Formula; Space group; System; Functional; Remark; Magnetization M [Bohr magnetons per atom]
trigonal VSe2; #164; isolated sheet, 2 ML; DFT-LDA; not the ground state; 0.00
MnS2; Pa-3; (001) surface, 5.5 Å film; DFT-LDA; -; 1.00
Co2Cu2Al; Imm2; (110) surface, 6.2 Å film; r2SCAN meta-GGA; -; 0.65
orthorhombic Fe3Ir4In; #47; -; DFT (PBEsol); -; 1.53
NiPt3Pd2Au2; Fmm2; -; revPBE; -; 0.19
orthorhombic HfVO4(0 1 0); #65; 13.2 Å thick; r2SCAN meta-GGA; -; 0.17
orthorhombic CrOCl; #59; isolated sheet, 1 layer thick; HSEsol; -; 1.00
CaMn2Ge2; I4/mmm; (100) surface, 3.9 Å film; DFT (PBEsol); -; 1.25
MnRh; Pm-3m; (110) surface, 8.5 Å film; DFT (PBEsol); -; 2.00
hexagonal perovskite RbNiCl3; -; -; DFT (PBE); -; 0.40
TiNbO4; -; (100) film, about 10 Å thick ({110} on the underlying tetragonal axes), with S for the outermost O; AM05; -; 0.05
orthorhombic MnP(0 0 1); #62; 11.6 Å thick; WC; -; 0.79